DFT results

Within PBE0-D3(BJ)//ωB97X-D3(BJ), the gas-phase dissociative ionization e⁻ + Sn(vinyl)3 → Sn(vinyl)2 + C2H3⁺ + 2 e⁻ (remark: not checked against measurements) is found to have a thermodynamic threshold energy at 0 K of 10.55 eV.